{"compound": "Ca2ZrPdO6", "space_group": "Fm-3m, #225", "system": "cell parameters taken from Ba2ZrPdO6", "method": "CAM-B3LYP", "calculated band-gap energy [eV]": 5.97}
{"compound": "Mn2S3", "space_group": "R-3c, #167", "system": "-0.5% biaxial strain parallel to (0001)", "method": "r2SCAN", "calculated band-gap energy [eV]": 0.00}
{"compound": "AgLiIn2Te4", "space_group": "I-4, #82", "method": "r2SCAN0", "calculated band-gap energy [eV]": 2.47}
{"compound": "CO2", "space_group": "P42/mnm, #136", "system": "under 0.5 GPa pressure", "method": "HSE12s", "calculated band-gap energy [eV]": 8.73}
{"compound": "Ti2NbCo8Al", "space_group": "Fmmm, #69", "system": "-1% biaxial strain parallel to (001)", "method": "r2SCAN", "calculated band-gap energy [eV]": 0.00}
{"compound": "Ge2BiIn3Te8", "space_group": "Pm, #6", "method": "rev-vdW-DF2", "calculated band-gap energy [eV]": 0.00}
{"compound": "Pd2Pt4Ge3", "space_group": "Amm2", "system": "+2% uniaxial strain along [010], other dimensions held", "method": "PBEsol", "calculated band-gap energy [eV]": 0.00}
{"compound": "InGa6As7", "space_group": "R3m", "method": "HSE06", "calculated band-gap energy [eV]": 0.96}
{"compound": "BeMnS2", "space_group": "I-42d", "system": "at 1.5 GPa", "method": "PBEsol+DMFT", "calculated band-gap energy [eV]": 3.17}
{"compound": "CrIr2", "space_group": "C2/m, #12", "method": "HISS", "calculated band-gap energy [eV]": 0.00}
{"compound": "Cu2Cr3SbS8", "space_group": "R-3m", "method": "HSE06", "calculated band-gap energy [eV]": 0.00}
{"compound": "La2FeIr4Ge3", "space_group": "P-4m2, #115", "method": "optB86b-vdW", "remark": "not the ground state", "calculated band-gap energy [eV]": 0.00}
{"compound": "LaNi2Ge", "space_group": "Cmcm", "system": "-1.6% biaxial strain in the (001) plane", "method": "r2SCAN", "calculated band-gap energy [eV]": 0.00}
{"compound": "BaCdMnZn2As2O2", "space_group": "I4mm, #107", "method": "PBEsol+DMFT", "calculated band-gap energy [eV]": 0.00}
{"compound": "ZnSnSeTe", "space_group": "I-4m2", "method": "PBEsol", "calculated band-gap energy [eV]": 0.00}
{"compound": "ZrAl6", "space_group": "Fm-3m, #225", "method": "HSE06", "calculated band-gap energy [eV]": 0.00}
{"compound": "SiH2Br2", "space_group": "C2/c, #15", "method": "r2SCANh", "calculated band-gap energy [eV]": 6.03}
{"compound": "SrPbHf2O6", "space_group": "Imm2, #44", "system": "+1.5% biaxial strain parallel to (100)", "method": "HSE06", "calculated band-gap energy [eV]": 4.74}
{"compound": "MgLu2O4", "space_group": "Cmce, #64", "method": "HSE06", "calculated band-gap energy [eV]": 5.39}
{"compound": "NiRhTe", "space_group": "F-43m, #216", "method": "HSE06", "calculated band-gap energy [eV]": 0.00}
{"compound": "La2Pd3CuSi4", "space_group": "P-4m2, #115", "method": "vdW-DF-cx", "calculated band-gap energy [eV]": 0.00}
{"compound": "TaPd7", "space_group": "I4/mmm, #139", "method": "r2SCAN", "calculated band-gap energy [eV]": 0.00}
{"compound": "SiGeS4", "space_group": "P1", "method": "CAM-B3LYP", "calculated band-gap energy [eV]": 6.70}
{"compound": "ZrTaSn2S8", "space_group": "P2/m, #10", "system": "-1.2% biaxial strain parallel to (100)", "method": "HSE06+D3(BJ)", "calculated band-gap energy [eV]": 0.00}